Simulation summary

[r2SCAN] InGa2N2As [#44], +1.5% biaxial strain in (001), no Poisson relaxation (remark: without LO-TO splitting): maximum zone-center phonon frequency (no LO-TO splitting) = 520 1/cm
[MACE-MPA-0 (machine-learned potential)] Ru2RhNiAl4 [#25] (remark: without LO-TO splitting): maximum zone-center phonon frequency (no LO-TO splitting) = 366 1/cm
[r2SCAN] Pb2Si3C4Ge [I-4m2] (remark: without LO-TO splitting): maximum zone-center phonon frequency (no LO-TO splitting) = 671 1/cm
[MACE-MPA-0 (machine-learned potential)] Na2TlPO4 [#44] (remark: without LO-TO splitting): maximum zone-center phonon frequency (no LO-TO splitting) = 955 1/cm
[PET-OMAD-S (machine-learned potential)] GaAl2BSb4 [#38] (remark: without LO-TO splitting): maximum zone-center phonon frequency (no LO-TO splitting) = 474 1/cm
[MACE-MPA-0 (machine-learned potential)] Sc2GaP [Cmcm], +1% biaxial strain in the (001) plane, other dimensions held (remark: without LO-TO splitting): maximum zone-center phonon frequency (no LO-TO splitting) = 341 1/cm
[r2SCAN] BeHg2Zn2Se5 [#119], under uniaxial strain of +2.4% in the [100] direction (remark: without LO-TO splitting): maximum zone-center phonon frequency (no LO-TO splitting) = 463 1/cm
[r2SCAN] KNaCa2Br6 [#146] (remark: without LO-TO splitting): maximum zone-center phonon frequency (no LO-TO splitting) = 203 1/cm